Simulation summary

Formula  Space group  System  Method  Result
hexagonal Ni3Sn  -  -1.6% (10-10) biaxial strain  SevenNet-l3i5 (machine-learned potential)  elastic strain energy 4.492 meV atom⁻¹; ⟨σ∥⟩ (tension positive) -3.514 GPa
Ta2IrPtCu2Al2  P-4m2, #115  -  DFT (r2SCAN)  atomic volume 14.8 Å3/atom